{"formula": "amorphous form of InGaZnO4", "case": "In atom (bonded to 6 O at 2.15 to 2.24 Å), defect-free quenched configuration #1", "xc": "HSE06 on r2SCAN geometries", "remark": "such values missed their lab check, which had only other elements; a learned potential made the glass", "¹¹⁵In NQCC (C_Q) [MHz]": -142}